Simulation summary

crystal  symmetry  case  method  remark  surface energy [J/m²]  measured
K2NiF4-type barium orthoplumbate(0 0 1) surface  -  6.7 Å film  revPBE+D3(BJ)  doubtful: it includes the strain energy of another functional's geometry  0.79  -
HgZnSe2  P3m1  (11-20) surface, 8.5 Å film  PET-OMat-S (machine-learned potential)  -  0.12  -
ordered Hf$_{0.25}$Ti$_{0.75}$(1 0 0) surface  Imm2, no. 44  7.5 Å film  PET-MAD-S 1.6 (machine-learned potential)  -  2.08  -
TiTaSi2  R-3m  (11-20) surface, 5.4 Å film  PBE  -  1.88  -
HfO2  P42/nmc  (100) surface, 10.8 Å film  LDA  doubtful: it includes the strain energy of another functional's geometry  1.41  -
ordered CdS$_{0.5}$Se$_{0.5}$(10$\bar{1}$0) surface  P6$_3$mc, no. 186  11.0 Å film  r2SCAN  -  0.45  -
Mn$_3$Ir(10$\bar{1}$0) surface  P6$_3$/mmc, no. 194  13.4 Å film  WC  doubtful: it includes the strain energy of another functional's geometry  3.08  -
Al$_6$As$_5$P(0 1 0) surface  Cm, no. 8  6.0 Å film  PBE  -  0.77  -
CoNi$_2$Cu$_3$(1 1 0) surface  Pmmm, no. 47  6.2 Å film  MACE-MPA-0 (machine-learned potential)  -  1.63  -
Ta3CN2  Amm2  (010) surface, 4.6 Å film  PBE  -  3.12  -
W$_2$MoSi$_6$(0 0 1) surface  C222, no. 21  6.6 Å film  vdW-DF  doubtful: it includes the strain energy of another functional's geometry  1.92  -
ZrNi4As2  P42/mnm  (001) surface, 3.7 Å film  PET-OMat-S (machine-learned potential)  -  1.42  -
silica(1 0 0) surface  Pna2$_1$, no. 33  5.1 Å film  RPBE  doubtful: it includes the strain energy of another functional's geometry  0.63  SiO2 (amorphous): mean surface energy = 0.259 J/m² (296 K, heat of solution)
C54-titanium disilicide(1 0 0) surface  -  8.4 Å film  PET-OMat-S (machine-learned potential)  -  2.00  -
zinc blende titanium carbide(1 1 0) surface  F$\bar{4}$3m, no. 216  6.7 Å film  PBE  -  1.88  TiC (Fm-3m): mean surface energy = 1.19 J/m² (face)
zircon-type lutetium phosphate(1 1 0) surface  -  4.8 Å film  r2SCAN  -  1.12  -